PtNi3Si8 (Pm-3m, #221) / MACE-MPA-0 (machine-learned potential) / formation energy: -0.4 eV/atom
Zn2AgPt2 (P4/mbm, #127) / PET-MAD-S 1.6 (machine-learned potential) / formation energy: -0.4 eV/atom
BiFr2F6 (P-3m1, #164) / r2SCAN+SOC (remark: doubtful: it includes the strain energy of another functional's geometry) / formation energy: -2.5 eV/atom
Cr6Ti7 (R-3m, #166) / OFR2 (remark: doubtful: it includes the strain energy of another functional's geometry) / formation energy: 0.0 eV/atom
Sn5AuSb4 (I4/mmm, #139) / DFT-r2SCAN / formation energy: 0.0 eV/atom
Ca2Pt2SiGe5 (Amm2) / r2SCAN-L (remark: doubtful: it includes the strain energy of another functional's geometry) / formation energy: -0.5 eV/atom
Pd2Rb3CsH4 (Amm2, #38) / DFT-PBEsol / formation energy: -0.2 eV/atom
Zn2HgSe2Te (P3m1, #156) / DFT (LDA) (remark: doubtful: it includes the strain energy of another functional's geometry) / formation energy: -0.4 eV/atom